mBEEF run on SnMoSe4 (Cm, monoclinic), ultrathin sheet, 4 monolayers finished: density of states within about 0.2 eV of the Fermi energy = 0.404 states/eV per atom
HSE06 run on Ta5W(110) slab (P4/mmm, tetragonal), 9.2 Å thick film (remark: doubtful) finished: density of states within about 0.2 eV of the Fermi energy = 0.622 states/eV per atom
PBEsol run on Hf3Rh2NiGa3(10-10) slab (P-62m, hexagonal), 6.1 Å thick film (remark: doubtful) finished: density of states within about 0.2 eV of the Fermi energy = 1.012 states/eV per atom
PBEsol run on TiTe4, slab cut parallel to the (110) plane, ~14 Å thick, outermost Te replaced by Se finished: density of states within about 0.2 eV of the Fermi energy = 0.333 states/eV per atom
HSE06 run on Y2IrSi2, (100) film, about 13 Å thick (on the ordered crystal's own axes), with La for the outermost Y finished: density of states within about 0.2 eV of the Fermi energy = 0.441 states/eV per atom
HSE06 run on ordered Sr0.375Ca0.625(11-20) slab (R-3m, rhombohedral), 10.0 Å thick film (remark: doubtful) finished: density of states within about 0.2 eV of the Fermi energy = 1.175 states/eV per atom
r²SCAN run on Fe10Si(100) slab (C2/m, monoclinic), 5.0 Å thick film finished: density of states within about 0.2 eV of the Fermi energy = 0.797 states/eV per atom, DOS spin polarization near EF = -54.31 %, largest on-site spin moment = 3.148 Bohr magnetons
LDA run on AlB2-type magnesium diboride(10-11) slab (P6/mmm, hexagonal), 12.7 Å thick film finished: density of states within about 0.2 eV of the Fermi energy = 0.246 states/eV per atom
r²SCAN run on NiZn13(100) slab (C2/m, monoclinic), 10.4 Å thick film finished: density of states within about 0.2 eV of the Fermi energy = 0.273 states/eV per atom
r2SCAN+rVV10 run on NiCo2Ge2(11-20) slab (P-6m2, hexagonal), 3.9 Å thick film (remark: not the ground state) finished: density of states within about 0.2 eV of the Fermi energy = 0.486 states/eV per atom, largest on-site spin moment = 1.679 Bohr magnetons
PBEsol run on YNi4P2(001) slab (P42/mnm, tetragonal), 8.9 Å thick film finished: density of states within about 0.2 eV of the Fermi energy = 0.781 states/eV per atom
PBEsol run on Zr3InC(110) slab (C2/m, monoclinic), 8.4 Å thick film finished: density of states within about 0.2 eV of the Fermi energy = 0.831 states/eV per atom
SOGGA run on YScNi2Zn (Imm2, orthorhombic) finished: density of states within about 0.2 eV of the Fermi energy = 0.683 states/eV per atom
SG4 run on NiAu2Zn (P4mm) finished: density of states within about 0.2 eV of the Fermi energy = 0.407 states/eV per atom, mean Fermi speed = 6.277 10⁵ m/s
PBEsol run on CoCu5Al4(010) slab (C2/m, monoclinic), 4.0 Å thick film (remark: doubtful) finished: density of states within about 0.2 eV of the Fermi energy = 0.652 states/eV per atom
r²SCAN run on Ca5Ga (P4/mmm, tetragonal) finished: density of states within about 0.2 eV of the Fermi energy = 0.858 states/eV per atom